Calculated properties

At the r²SCAN level, SrCa3Mg2Se6 (C2) (remark: doubtful: the cell and its end members may not have kept one structure) shows an enthalpy of mixing ΔH_mix from the Immm end members Ca2MgSe3 and Sr2MgSe3 of 5.288 meV/atom.